{"compound": "Fe2CoPd9", "space_group": "P4/mmm", "system": "Ni substituting for Co, 1 in 4", "method": "r2SCAN", "remark": "doubtful: the run may have ended in a false, metastable or unconverged electronic or spin state", "density of states within about 0.4 eV of the Fermi energy [states/eV per atom]": 0.743, "near-E_F spin polarization [%]": -42.16}
{"compound": "In2AuLa3Mg3", "space_group": "P31m", "system": "neutral vacant In site, supercell of 27 atoms", "method": "r2SCAN", "density of states within about 0.4 eV of the Fermi energy [states/eV per atom]": 0.767}
{"compound": "AuPt9Nb2", "space_group": "P4/mmm", "system": "Ta substituting for Nb, site fraction 1/8", "method": "PBEsol", "density of states within about 0.4 eV of the Fermi energy [states/eV per atom]": 0.509}
{"compound": "CuPt3Ca2", "space_group": "R-3m", "method": "HSE06", "c33 [GPa]": 199.3, "c44 [GPa]": 39.28, "isotropic Poisson ratio (VRH)": 0.314, "aggregate compressional wave velocity V_P [km/s]": 4.122, "polycrystalline transverse sound velocity [km/s]": 2.146, "Debye characteristic temperature from elastic data [K]": 271.6}
{"compound": "Sn3Y10Te3", "space_group": "P-62m", "system": "neutral Te self-interstitial, supercell of 32 atoms", "method": "PBEsol", "density of states within about 0.4 eV of the Fermi energy [states/eV per atom]": 0.756}
{"compound": "AlIr2ZrCa(100) slab", "space_group": "I-4m2", "system": "film thickness 8.4 Å", "method": "PBEsol", "work function Φ [eV]": 3.66}
{"compound": "AgLiCdSiSeS3", "space_group": "P1", "method": "r2SCAN", "calculated bandgap [eV]": 1.93}
{"compound": "Ni5Fe4Mn(110) slab", "space_group": "P4/m", "system": "film thickness 3.9 Å", "method": "PBEsol+SOC", "surface energy σ [J/m²]": 2.84}
{"compound": "tetragonal lead titanate", "system": "Hf substituting for Pb, site fraction 1/8", "method": "HSE06", "calculated largest energy gap near the Fermi level [eV]": 3.257, "calculated E_LUMO − E_HOMO [eV]": 0.035}
{"compound": "Hf3ZrRu4Co16", "space_group": "P-43m", "method": "PBEsol+DMFT", "highest long-lived on-site d-electron moment in the paramagnetic (PM) phase [μ_B]": 0.609, "max. d-shell μ_inst [μ_B]": 1.569, "ratio of the quasiparticle effective mass to the band mass": 1.802}
{"compound": "Zn2Ca2SrBaN4", "space_group": "Amm2", "method": "PBEsol", "average volume per atom [Å3/atom]": 18.2}
{"compound": "Al3Ga2As4Sb", "space_group": "Imm2", "system": "neutral H at an interstitial site, 30 atoms per supercell, pure elements as reference", "method": "LDA", "remark": "doubtful: it includes the strain energy of another functional's geometry", "formation energy [eV]": 1.53}
{"compound": "ScCuOS", "space_group": "P4/nmm", "system": "(100) surface, 7.2 Å film", "method": "LDA", "remark": "doubtful: the cells may differ in a second way, such as a distortion that only some of them made, so their differences needn't come from the stated change", "calculated bandgap [eV]": 1.57}
{"compound": "FeHfScMg", "space_group": "P4mm", "method": "PBEsol", "density of states within about 0.2 eV of the Fermi energy [states/eV per atom]": 0.751, "⟨v_F⟩ [10⁵ m/s]": 3.316}
{"compound": "Ru2FeCr12", "space_group": "I4/m", "method": "PET-OMat-S (machine-learned potential)", "Debye characteristic temperature from elastic data [K]": 526.1}
{"compound": "GaTi2C", "space_group": "R-3m", "system": "neutral Ti antisite on the Ga site, supercell of 28 atoms", "method": "PBEsol", "density of states within about 0.4 eV of the Fermi energy [states/eV per atom]": 0.569}
{"compound": "TlKRb2Br4", "space_group": "P2/m", "system": "neutral vacant Rb site (site 2 of 2), supercell of 32 atoms", "method": "TASK", "cell spin magnetic moment [μ_B]": 1, "largest local spin magnetic moment μ_spin [μ_B]": 0.057}
{"compound": "CoRh2Se6(110) slab", "space_group": "C2/m", "system": "film thickness 3.6 Å", "method": "HSE06", "calculated bandgap [eV]": 0.00}
{"compound": "NdAsO4 (neodymium arsenate)", "space_group": "I4_1/a", "method": "PBEsol", "largest local spin magnetic moment μ_spin [μ_B]": 2.907}
{"compound": "AlPtHf(10-10) slab", "space_group": "P-62m", "system": "film thickness 12.3 Å", "method": "MACE-MPA-0 (machine-learned potential)", "surface energy σ [J/m²]": 1.88}
{"compound": "Co2AlSi", "space_group": "P4/mmm", "system": "(110) surface, 15.2 Å film", "method": "HSE06", "work function Φ [eV]": 4.99}
{"compound": "GaAlCl4 (gallium(I) tetrachloroaluminate)", "space_group": "P2_1/c", "method": "SCAN+rVV10", "remark": "doubtful: it includes the strain energy of another functional's geometry", "E_f [eV/atom]": -1.51}
{"compound": "VTi2O6", "space_group": "P4_2/mnm", "system": "neutral Ti antisite on the vanadium site, supercell of 36 atoms", "method": "r2SCAN", "cell spin magnetic moment [μ_B]": 3, "largest local spin magnetic moment μ_spin [μ_B]": 0.937}
{"compound": "Hg2Sn4Se2STe3", "space_group": "Pm", "method": "LDA", "remark": "doubtful: it includes the strain energy of another functional's geometry", "ΔE_mix vs. Pm Sn4Hg2S3Te3 and Pm Sn4Hg2Se3Te3 [meV/atom]": -2.623}